First-principles data

According to rVV10, V_La^× in La2Ni9Si (Cmmm, #65) (36-atom cell, μi = μi(pure element)) (remark: doubtful: it includes the strain energy of another functional's geometry) has a defect formation enthalpy ΔHf of 3.88 eV.